Calculated properties

When Cu2Au4GaSb (R-3m) is calculated with r2SCAN, the Fermi-level DOS projected onto Cu 3d orbitals (per eV per Cu atom) is 0.11, the Fermi-level DOS projected onto Au 5d orbitals (per eV per Au atom) is 0.087, the Fermi-level DOS projected onto Ga 4s orbitals (per eV per Ga atom) is 0.13, the Fermi-level DOS projected onto Ga 4p orbitals (per eV per Ga atom) is 0.30, the Fermi-level DOS projected onto Sb 5s orbitals (per eV per Sb atom) is 0.027 and the Fermi-level DOS projected onto Sb 5p orbitals (per eV per Sb atom) is 0.49.
When YRhGe3 (P2/m) is calculated with r2SCAN, the Fermi-level DOS projected onto Y 4d orbitals (per eV per Y atom) is 0.60, the Fermi-level DOS projected onto Rh 4d orbitals (per eV per Rh atom) is 0.51, the Fermi-level DOS projected onto Ge 4s orbitals (per eV per Ge atom) is 0.027 and the Fermi-level DOS projected onto Ge 4p orbitals (per eV per Ge atom) is 0.28.
We ran r2SCAN on YSc2Ag2 (Cmcm) and found that its Fermi-level DOS projected onto Y 4d orbitals (per eV per Y atom) is 1.14, its Fermi-level DOS projected onto Sc 3d orbitals (per eV per Sc atom) is 1.34 and its Fermi-level DOS projected onto Ag 4d orbitals (per eV per Ag atom) is 0.077.
When Tl3Cr2USe6 (C2/m) is calculated with r²SCAN+rVV10, the Fermi-level DOS projected onto Tl 6s orbitals (per eV per Tl atom) is 0.018, the Fermi-level DOS projected onto Tl 6p orbitals (per eV per Tl atom) is 0.24, the Fermi-level DOS projected onto Cr 3d orbitals (per eV per Cr atom) is 0.47, the Fermi-level DOS projected onto U 6d orbitals (per eV per U atom) is 0.061, the Fermi-level DOS projected onto U 5f orbitals (per eV per U atom) is 1.25 and the Fermi-level DOS projected onto Se 4p orbitals (per eV per Se atom) is 0.11.
When Ti4O (Pmmm) is calculated with r2SCAN, the Fermi-level DOS projected onto Ti 3d orbitals (per eV per Ti atom) is 0.75 and the Fermi-level DOS projected onto O 2p orbitals (per eV per O atom) is 0.037.
When Sr7YbIr2O12 (R32) is calculated with r2SCAN, the Fermi-level DOS projected onto Sr 4d orbitals (per eV per Sr atom) is 0.037, the Fermi-level DOS projected onto Yb 5d orbitals (per eV per Yb atom) is 0.055, the Fermi-level DOS projected onto Yb 4f orbitals (per eV per Yb atom) is 0.095, the Fermi-level DOS projected onto Ir 5d orbitals (per eV per Ir atom) is 2.43 and the Fermi-level DOS projected onto O 2p orbitals (per eV per O atom) is 0.26.
When Pd3Zn (I4/mmm) is calculated with r2SCAN, the Fermi-level DOS projected onto Pd 4d orbitals (per eV per Pd atom) is 1.07 and the Fermi-level DOS projected onto Zn 3d orbitals (per eV per Zn atom) is 0.010.
When Pr4MgCo (F-43m) is calculated with r2SCAN, the Fermi-level DOS projected onto Pr 5d orbitals (per eV per Pr atom) is 0.85 and the Fermi-level DOS projected onto Co 3d orbitals (per eV per Co atom) is 0.49.
When Pd2PtGa (P4/mbm) is calculated with r2SCAN, the Fermi-level DOS projected onto Pd 4d orbitals (per eV per Pd atom) is 0.61, the Fermi-level DOS projected onto Pt 5d orbitals (per eV per Pt atom) is 0.73, the Fermi-level DOS projected onto Ga 4s orbitals (per eV per Ga atom) is 0.15 and the Fermi-level DOS projected onto Ga 4p orbitals (per eV per Ga atom) is 0.13.
We ran r2SCAN on YSc2Hf (C2/m) and found that its Fermi-level DOS projected onto Y 4d orbitals (per eV per Y atom) is 0.97, its Fermi-level DOS projected onto Sc 3d orbitals (per eV per Sc atom) is 0.83 and its Fermi-level DOS projected onto Hf 5d orbitals (per eV per Hf atom) is 0.75.
When Ba2Pd2Ga (Immm) is calculated with r2SCAN, the Fermi-level DOS projected onto Ba 5d orbitals (per eV per Ba atom) is 0.53, the Fermi-level DOS projected onto Pd 4d orbitals (per eV per Pd atom) is 0.26, the Fermi-level DOS projected onto Ga 4s orbitals (per eV per Ga atom) is 0.038 and the Fermi-level DOS projected onto Ga 4p orbitals (per eV per Ga atom) is 1.03.
When Sr2Au4SnGe3 (P-4m2) is calculated with r2SCAN, the Fermi-level DOS projected onto Sr 4d orbitals (per eV per Sr atom) is 0.30, the Fermi-level DOS projected onto Au 5d orbitals (per eV per Au atom) is 0.11, the Fermi-level DOS projected onto Sn 5s orbitals (per eV per Sn atom) is 0.074, the Fermi-level DOS projected onto Sn 5p orbitals (per eV per Sn atom) is 0.40, the Fermi-level DOS projected onto Ge 4s orbitals (per eV per Ge atom) is 0.060 and the Fermi-level DOS projected onto Ge 4p orbitals (per eV per Ge atom) is 0.47.
We ran r2SCAN on La2Cu3AuAl4 (P-4m2) and found that its Fermi-level DOS projected onto La 5d orbitals (per eV per La atom) is 1.32, its Fermi-level DOS projected onto La 4f orbitals (per eV per La atom) is 0.081, its Fermi-level DOS projected onto Cu 3d orbitals (per eV per Cu atom) is 0.14, its Fermi-level DOS projected onto Au 5d orbitals (per eV per Au atom) is 0.13 and its Fermi-level DOS projected onto Al 3p orbitals (per eV per Al atom) is 0.58.
We ran r²SCAN+rVV10 on La8Ir3PdTe4 (R-3m) and found that its Fermi-level DOS projected onto La 5d orbitals (per eV per La atom) is 1.01, its Fermi-level DOS projected onto La 4f orbitals (per eV per La atom) is 0.097, its Fermi-level DOS projected onto Ir 5d orbitals (per eV per Ir atom) is 0.11, its Fermi-level DOS projected onto Pd 4d orbitals (per eV per Pd atom) is 0.055, its Fermi-level DOS projected onto Te 5s orbitals (per eV per Te atom) is 0.015 and its Fermi-level DOS projected onto Te 5p orbitals (per eV per Te atom) is 0.23.
When LaAgGa3 (I-4m2) is calculated with r2SCAN, the Fermi-level DOS projected onto La 5d orbitals (per eV per La atom) is 0.47, the Fermi-level DOS projected onto La 4f orbitals (per eV per La atom) is 0.079, the Fermi-level DOS projected onto Ag 4d orbitals (per eV per Ag atom) is 0.052, the Fermi-level DOS projected onto Ga 4s orbitals (per eV per Ga atom) is 0.020 and the Fermi-level DOS projected onto Ga 4p orbitals (per eV per Ga atom) is 0.20.
When NaSrPd4 (F-43m) is calculated with r2SCAN, the Fermi-level DOS projected onto Sr 4d orbitals (per eV per Sr atom) is 0.15 and the Fermi-level DOS projected onto Pd 4d orbitals (per eV per Pd atom) is 0.51.